Er6CoTe2(010) surface (space group Amm2), ISPIN = 1 by DFT-PBEsol => surface energy 0.8 J/m²
LaGeI(0001) surface (space group P-3m1) by r2SCAN+rVV10 => surface energy 0.1 J/m²
Cu15AgAl4 (space group P4/mmm), (001) surface by DFT-r2SCAN => surface energy 1.4 J/m²
half-Heusler LuPdBi (space group F-43m), (110) surface by r2SCAN+rVV10 => surface energy 1.3 J/m²
ordered GeSe0.25S0.75(-112) surface (space group P-1) by r2SCAN+rVV10 => surface energy 0.3 J/m²
Sr (space group Fm-3m), (100) surface by vdW-DF3-opt2 => surface energy 0.4 J/m²
Ca3Ga2P4(10-1) surface (space group C2/c) by r2SCAN+rVV10 => surface energy 0.7 J/m²
GdBiCr2O8(100) surface (space group I-4m2) by r2SCAN+rVV10 => surface energy 0.5 J/m²
ordered Ga0.25Al0.75N(011) surface (space group Pm) by DFT-r2SCAN => surface energy 2.3 J/m²
BiAuO2(01-12) surface (space group R-3m) by DFT-r2SCAN => surface energy 0.0 J/m²
Y3HfGa12(001) surface (space group P4/mmm) by DFT-r2SCAN => surface energy 1.1 J/m²
La3SnO2(103) surface (space group I4/mmm) by DFT-r2SCAN (remark: perhaps lowered by a distortion) => surface energy 0.9 J/m²